First-principles data

At the PBE level, a (11-20)-oriented surface of ordered LiCd₀.₅Zn₀.₅P (R3m, no. 160) (t_film = 6.3 Å) shows an ionisation energy of 4.36 eV.